First-principles data

## LuOI [P4/nmm, tetragonal], +2% biaxial strain parallel to (001)
PBE+D3(BJ) results
lowest optical-branch frequency at the BZ center (negative for an imaginary mode): 45.08 cm^-1
orientationally averaged electronic relative permittivity ε_r,∞: 5.056
directionally averaged long-wavelength refractive index: 2.248
Δn (n_e − n_o): -0.219